{"compound": "HN(CH3)2* → N(CH3)2* + H* on Mo(321)", "method": "rev-vdW-DF2", "remark": "this method missed its lab check", "activation barrier from the adsorbed reactant [eV]": 0.64, "energy of the transition state relative to the gas-phase reactant [eV]": -0.79}
{"compound": "one Rh atom on free-standing pristine monolayer 1H-MoS2, at 2% biaxial tension", "method": "RPBE on r²SCAN+rVV10 geometries", "remark": "the same calculation in r2SCAN+rVV10 missed its lab check", "binding energy (at its deepest site, against the free atom, positive if bound) [eV]": 2.46, "energy relative to the free atom (at the transition state for passing through) [eV]": 0.71}
{"compound": "the reaction Zn(C2H5)F* → ZnF* + C2H5* on Rh(111)", "method": "r²SCAN+rVV10//rev-vdW-DF2", "remark": "this method puts whole depositions too far uphill; the slab's lower magnetic state isn't used", "reaction energy (each species adsorbed separately) [eV]": -0.51}
{"compound": "amorphous SiO2 with 4.1×10¹⁴ OH/cm²", "system": "reaction O-H* + MoCl5 → O-MoCl4* + HCl at a full inhibitor layer of pinacolborane (bound by HBpin + H* → BC6H12O2* + H2; 2.8 per nm²), less one molecule per cell,, 1.45 nm² cell, gas at 10 Pa", "method": "transition-state theory on r²SCAN+rVV10", "remark": "not checked against measurements; one patch of a glass that a learned potential made; the slab has a lower form; with estimated vibrations", "log10 of the net rate per site in s⁻¹, ignoring competing reactions (250 °C)": -3.2, "log10 of the net rate per site in s⁻¹, ignoring competing reactions (400 °C)": -2.7, "log10 of the net rate per site in s⁻¹, ignoring competing reactions (550 °C)": -2.3}
{"compound": "SiCl4 + HN(CH3)2 → SiCl3N(CH3)2 + HCl (gas-phase protonolysis)", "method": "ωB97X-D3(BJ)", "Si-N distance (new bond in the first product) [Å]": 1.68, "Si-N Mayer bond order (new bond in the first product)": 1.27, "Hirshfeld charge on the Si in the first product [e]": 0.38, "H-Cl distance (new bond in the second product) [Å]": 1.28, "H-Cl Mayer bond order (new bond in the second product)": 0.99}
{"compound": "zinc-blende InP", "space_group": "F-43m", "system": "interstitial Ar", "method": "r²SCAN+rVV10", "Bader charge of the Ar atom (defect charge 0) [e]": -0.14}
{"compound": "C-site Si near the boundary between SiO2 and polar-face 4H-SiC", "system": "3.0 Å into the 4H-SiC from interface 2, the C face, (000-1), of 4H-SiC against SiO2, at a site bonded to 4 Si", "method": "HISS", "remark": "one site in one model; includes a wider rearrangement of the stack; the same calculation in HSE06 missed its lab check", "effective correlation energy U (charge +1) [eV]": 0.41}
{"compound": "beta-silicon nitride", "space_group": "P6_3/m", "system": "platinum on the silicon site, charge -4, Pt relaxed off the site, no free-carrier scattering, 1e20 defects/cm³, averaged over directions", "method": "PBEsol (partly with r²SCAN force constants) + T-matrix and Boltzmann transport", "remark": "the same calculation in r2SCAN missed its lab check on dopants that give free carriers; the defect's scattering is probably a little low; this method makes the pure crystal's conductivity far too high", "lattice thermal conductivity at 200 K [W/(m K)]": 44.6, "lattice thermal conductivity at 400 K [W/(m K)]": 32.5, "lattice thermal conductivity at 600 K [W/(m K)]": 26.2}
{"compound": "otherwise adsorbate-free Si(001) 2×1 surface with one Ga atom in the subsurface directly under the adsorption site", "system": "reaction H* + H* → H2(g) (recombinative desorption) at the two atoms of one dimer (Si-H and Si-H), 2.36 nm² cell", "method": "r²SCAN+rVV10", "H-H distance at the transition state (a bond that the reaction forms) [Å]": 0.98, "Si-H distance at the transition state (a bond that the reaction breaks, shorter of two) [Å]": 1.67, "Si-H distance at the transition state (a bond that the reaction breaks, longer of two) [Å]": 2.06, "lower bound on the transition state's imaginary frequency [cm-1]": 898}
{"compound": "sublimation Ga2(C4H7O3)2(Me)4(s) → Ga2(C4H7O3)2(Me)4(g) (C4H7O3 has SMILES COC(=O)C(C)[O-])", "system": "molecular crystal, space group P21/c, 2 formula units per primitive cell", "method": "rev-vdW-DF2", "remark": "this method missed its lab check on differences between like compounds; this functional's sublimation energies depend on the pseudopotentials", "static sublimation energy (no vibrations) [kJ/mol]": 140.6, "sublimation enthalpy at 298 K [kJ/mol]": 133.9, "energy to separate the crystal into unrelaxed molecules [kJ/mol]": 145.3, "energy change of a free molecule on relaxing from its shape in the crystal [kJ/mol]": -4.8}
{"compound": "wurtzite-structure (B4) CoO(0001) with 5.7 bridging OH per nm², standing in for the native oxide of cobalt", "system": "full inhibitor layer of butylphosphonic acid (bound by BuPO3H2 → PC4H10O3* + H*), 1.40 nm² cell, 2.8 molecules per nm²", "method": "r²SCAN+rVV10", "remark": "some protons have moved; the layer with a gap isn't in its best packing", "diameter of the widest opening once the most weakly held molecule is removed [Å]": 4.4}
{"compound": "otherwise H-covered Si(110)", "system": "reaction SiH3CH3(g) → SiH3* + CH3* (dissociative adsorption) at two top atoms that surface each other across a trough (bare Si and bare Si), 1.25 nm² cell", "method": "transition-state theory on r²SCAN+rVV10", "remark": "this method missed its lab check on barriers", "log10 of the rate of crossing the barrier in s⁻¹ (from the gas at 1 Torr, per free site, 400 °C)": -1.6, "log10 of the rate of crossing the barrier in s⁻¹ (from the gas at 1 Torr, per free site, 600 °C)": -0.8, "log10 of the rate of crossing the barrier in s⁻¹ (from the gas at 1 Torr, per free site, 800 °C)": -0.2, "log10 of the rate of crossing the barrier in s⁻¹ (from the gas at 1 Torr, per free site, 1000 °C)": 0.2, "log10 of the rate constant of crossing the barrier in s⁻¹ (from the adsorbed state, 400 °C)": 6.1, "log10 of the rate constant of crossing the barrier in s⁻¹ (from the adsorbed state, 600 °C)": 7.1}